1. Ag2TeS in Cmc21: vdW-DF-cx (remark: doubtful: it includes the strain energy of another functional's geometry) formation energy per atom 0.01 eV atom⁻¹